With mBEEF, we obtain for a (100)-oriented scandium orthoaluminate perovskite surface (10.4 Å slab) (remark: doubtful: it includes the strain energy of another functional's geometry) a surface energy per unit area of 1.66 J m-2.
Calculations on a (100)-oriented LaSeCl surface (Pnma, orthorhombic) (7.5 Å slab) with SevenNet-l3i5 (machine-learned potential) yield a surface energy per unit area of 0.57 J m-2.
Calculations on a (110)-oriented CoNi4 surface (I4/m, tetragonal) (3.9 Å slab) with r2SCAN+SOC yield a surface energy per unit area of 2.63 J m-2.
Calculations on the (110) surface of Mg3HfAu4 (P4/mmm) (4.6 Å film) with r2SCAN+SOC (remark: doubtful: it includes the strain energy of another functional's geometry) yield a surface energy per unit area of 1.09 J m-2.